Simulation summary

* Bi<sub>2</sub>PdSr in Cmcm: r2SCAN+rVV10 electrons per atom (filled shells, Pd 4d) 9.4, band centre from the Fermi level (filled shells, Pd 4d) -3.23 eV, electrons per atom (filled shells, Bi 6s) 1.8, band centre from the Fermi level (filled shells, Bi 6s) -11.22 eV, electrons per atom (filled shells, Bi 6p) 3.7, band centre from the Fermi level (filled shells, Bi 6p) -2.90 eV
* Zr6CoBi2 in P-62m: DFT-r2SCAN electrons per atom (filled shells, Zr 4d) 3.1, band centre from the Fermi level (filled shells, Zr 4d) -1.61 eV, electrons per atom (filled shells, Co 3d) 7.8, band centre from the Fermi level (filled shells, Co 3d) -1.89 eV, electrons per atom (filled shells, Bi 6s) 1.6, band centre from the Fermi level (filled shells, Bi 6s) -11.75 eV
* MgTl<sub>6</sub>I<sub>2</sub>Br<sub>6</sub> in Fm-3m: r2SCAN+rVV10 electrons per atom (filled shells, Tl 6s) 2.0, band centre from the valence band top (filled shells, Tl 6s) -3.98 eV, electrons per atom (filled shells, Tl 6p) 0.8, electrons per atom (filled shells, I 5p) 5.2, band centre from the valence band top (filled shells, I 5p) -1.92 eV, electrons per atom (filled shells, Br 4p) 5.5
* CoC<sub>4</sub>N<sub>2</sub>H<sub>4</sub>Cl<sub>2</sub> in Cmmm: r2SCAN+rVV10 electrons per atom (filled shells, Co 3d) 7.3, band centre from the valence band top (filled shells, Co 3d) -2.00 eV, electrons per atom (filled shells, C 2p) 2.4, band centre from the valence band top (filled shells, C 2p) -5.68 eV, electrons per atom (filled shells, N 2p) 3.2, band centre from the valence band top (filled shells, N 2p) -5.17 eV
* CdZr<sub>4</sub>P<sub>6</sub>O<sub>24</sub> in R-3: DFT-r2SCAN electrons per atom (filled shells, Cd 4d) 10, band centre from the valence band top (filled shells, Cd 4d) -6.67 eV, electrons per atom (filled shells, Zr 4d) 1.7, band centre from the valence band top (filled shells, Zr 4d) -3.93 eV, electrons per atom (filled shells, P 3p) 1.0, band centre from the valence band top (filled shells, P 3p) -5.02 eV
* TiPdPtZn in I-4m2: DFT-r2SCAN electrons per atom (filled shells, Zn 3d) 10, band centre from the Fermi level (filled shells, Zn 3d) -7.82 eV
* LuLaO<sub>2</sub> in R-3m: DFT-r2SCAN electrons per atom (filled shells, La 5d) 2.0, band centre from the Fermi level (filled shells, La 5d) -2.35 eV, electrons per atom (filled shells, La 4f) 0.2, band centre from the Fermi level (filled shells, La 4f) -2.43 eV, electrons per atom (filled shells, Lu 5d) 1.3, band centre from the Fermi level (filled shells, Lu 5d) -6.10 eV
* Nb<sub>10</sub>Ge<sub>6</sub>S in P-31m: DFT-r2SCAN electrons per atom (filled shells, S 3p) 4.1, band centre from the Fermi level (filled shells, S 3p) -6.81 eV
* Ru<sub>3</sub>FeZr<sub>4</sub> in P4/mmm: DFT-r2SCAN electrons per atom (filled shells, Zr 4d) 2.9, band centre from the Fermi level (filled shells, Zr 4d) -2.69 eV, electrons per atom (filled shells, Fe 3d) 6.9, band centre from the Fermi level (filled shells, Fe 3d) -1.66 eV, electrons per atom (filled shells, Ru 4d) 7.4, band centre from the Fermi level (filled shells, Ru 4d) -2.71 eV
* AlZnPd<sub>2</sub> in Fm-3m: DFT-r2SCAN electrons per atom (filled shells, Pd 4d) 9.5, band centre from the Fermi level (filled shells, Pd 4d) -3.74 eV, electrons per atom (filled shells, Zn 3d) 10, band centre from the Fermi level (filled shells, Zn 3d) -7.70 eV, electrons per atom (filled shells, Al 3p) 2.5, band centre from the Fermi level (filled shells, Al 3p) -3.93 eV
* Ca3Ti2O7 in Pbcn: DFT-r2SCAN electrons per atom (filled shells, Ti 3d) 2.0, band centre from the valence band top (filled shells, Ti 3d) -2.99 eV, electrons per atom (filled shells, O 2p) 5.1, band centre from the valence band top (filled shells, O 2p) -1.87 eV
* OsTl<sub>3</sub>Na<sub>2</sub>O<sub>6</sub> in C2/m: DFT-r2SCAN electrons per atom (filled shells, O 2p) 4.9, band centre from the Fermi level (filled shells, O 2p) -3.67 eV
* Zn<sub>6</sub>AuMg<sub>2</sub> in C2/m: DFT-r2SCAN electrons per atom (filled shells, Au 5d) 9.8, band centre from the Fermi level (filled shells, Au 5d) -5.36 eV, electrons per atom (filled shells, Zn 3d) 10, band centre from the Fermi level (filled shells, Zn 3d) -7.82 eV
* BiAgLi<sub>2</sub>I<sub>6</sub> in R3: r2SCAN+rVV10 electrons per atom (filled shells, Ag 4d) 9.9, band centre from the valence band top (filled shells, Ag 4d) -2.68 eV, electrons per atom (filled shells, Bi 6s) 2.0, band centre from the valence band top (filled shells, Bi 6s) -10.41 eV, electrons per atom (filled shells, Bi 6p) 2.3, electrons per atom (filled shells, I 5p) 5.4
* CuBa<sub>2</sub>O<sub>2</sub>Cl in R-3m: DFT-r2SCAN electrons per atom (filled shells, Cl 3p) 5.7, band centre from the valence band top (filled shells, Cl 3p) -3.87 eV
* Ga<sub>2</sub>LaCa<sub>3</sub> in Pmc2<sub>1</sub>: DFT-r2SCAN electrons per atom (filled shells, Ga 4p) 3.2, band centre from the Fermi level (filled shells, Ga 4p) -0.97 eV